Calculated properties

Formula & System & Method & Remark & Substitutional-solute segregation energy to the MoSi$_{2}$ fracture surface from bulk MoSi$_{2}$ (negative for favorable segregation) [eV] \\
\hline
Cl substituting for Mo at the coincidence interface of tetragonal MoSi2(110) with Si-terminated 3C-SiC(111) & one solute atom per 0.71 nm², matched at 4:9 surface cells, rotated by 0.1°, SiC strained by -2% and -2.3% & r2SCAN & not checked against measurements; an idealized interface, with no sites tried inside the SiC & -6.85 \\